Calculated properties

- CoS₂Cl₂ in C2/m: hybrid DFT (HSE06) calculated direct band gap 1.671 eV
- Ti₂Bi₂O₇ in C2/m, (110) face, 16.7 Å film: DFT (LDA) valence band maximum below the vacuum level 6.49 eV
- Zn₃Ni₂Ti₂ in R-3m, (0001) face, 12.4 Å film: vdW-DF2 density of states within about 0.2 eV of the Fermi energy 0.634 states/eV per atom
- ordered Hf₀.₅Zr₀.₅S₃ in Pm: HSE06+D3(BJ) V/N 19.5 Å³/atom
- Rb2CuAuCl6 in I4/mmm, neutral Au vacancy, 40-atom cell: ωB97X (remark: doubtful) calculated widest band gap in the vicinity of the Fermi level 4.308 eV, calculated energy separation between the highest filled and lowest empty states 4.308 eV
- Ta2Cr3Mn in Cmmm: DFT (r2SCAN) V/N 13.4 Å³/atom
- GaLa₂Ag₃O₆ in C2/m: DFT (LDA) (remark: doubtful: it includes the strain energy of another functional's geometry) enthalpy of mixing ΔH_mix from the R-3m end members AgGaO₂ and AgLaO₂ 97.80 meV per atom
- AgHg2BSe4 in I-4, (100) surface, 14.4 Å film: hybrid DFT (HSE06) electron affinity χ 5.07 eV